Crystal & Case & Method & Remark & Mean H-O ICOHP (added H bonded to 1 O) [eV] & Mean H-O bond order ICOBI (added H bonded to 1 O) \\
\hline
HBr-adsorbed α-quartz SiO₂(0001) (0.7 molecules/nm², initially bare with Si–O–Si termination) & 1.44 nm² surface cell & r2SCAN+rVV10 & a rebuilt layer, which a real surface needn't reach; from a provisional projection & -9.63 & 0.72 \\